Computed values

compound; symmetry; theory; volume [Å³ per atom]
CuAu-ordered InGaP₂; P-4m2, #115; GFN1-xTB (tight binding); 24